HCOOH* → HCO* + OH* on CH$_{2}$CHCH$_{2}$/Mo(110) (CH$_{2}$CHCH$_{2}$ precoverage = 2.7 nm⁻²), A = 1.12 nm²; harmonic transition-state theory on rev-vdW-DF2 (remark: this method missed its lab check on clean surfaces' barriers; any barrier to entering the layer is left out); log10 of the unblocked reaction probability per gas-surface encounter at 300 °C (no blocking by the layer): 0.0